## Ti5WCo4 in P4/mmm
EAM (force field) results
wavenumber of the lowest-lying optical phonon at the Brillouin zone centre (negative if imaginary): 67.88 cm-1

## C2H6N4Se2 in P21/c, at 3 GPa
r²SCAN+D3(BJ) results
wavenumber of the lowest-lying optical phonon at the Brillouin zone centre (negative if imaginary): 61.90 cm-1

## BaMg2Si2O7 in C2/c, no. 15, ε_biax = +1.5% in the (001) plane
PET-MAD-S 1.6 (machine-learned potential) results
wavenumber of the lowest-lying optical phonon at the Brillouin zone centre (negative if imaginary): 53.38 cm-1

## LaMgPS in R-3m, no. 166
r²SCAN results
wavenumber of the lowest-lying optical phonon at the Brillouin zone centre (negative if imaginary): 69.93 cm-1

## C10H8N2S in P-1, at 1.5 GPa
HSE06+D3(BJ) results
wavenumber of the lowest-lying optical phonon at the Brillouin zone centre (negative if imaginary): 67.82 cm-1

## WFe2Ni5 in I4/mmm, no. 139
r²SCAN results
wavenumber of the lowest-lying optical phonon at the Brillouin zone centre (negative if imaginary): 94.80 cm-1

## Nb3Cr8Zn in P3m1
PET-OMat-S (machine-learned potential) results
wavenumber of the lowest-lying optical phonon at the Brillouin zone centre (negative if imaginary): 112.1 cm-1

## Sc3BiO in Pm-3m, no. 221
MACE-MPA-0 (machine-learned potential) results
wavenumber of the lowest-lying optical phonon at the Brillouin zone centre (negative if imaginary): 93.33 cm-1

## ordered In0.5Al0.5Sb in R3m, no. 160, ε_biax = -1% in the (0001) plane
GGA-PBEsol results
wavenumber of the lowest-lying optical phonon at the Brillouin zone centre (negative if imaginary): 36.47 cm-1

## CsLaTa2O6 in Fm-3m, no. 225
MACE-MPA-0 (machine-learned potential) results
wavenumber of the lowest-lying optical phonon at the Brillouin zone centre (negative if imaginary): -97.33 cm-1

## ordered InP0.2As0.8 in I4/mmm, no. 139
PET-OMat-S (machine-learned potential) results
wavenumber of the lowest-lying optical phonon at the Brillouin zone centre (negative if imaginary): -27.38 cm-1

## Pb2IrBiO6 in R-3
GGA-PBEsol results
wavenumber of the lowest-lying optical phonon at the Brillouin zone centre (negative if imaginary): 82.16 cm-1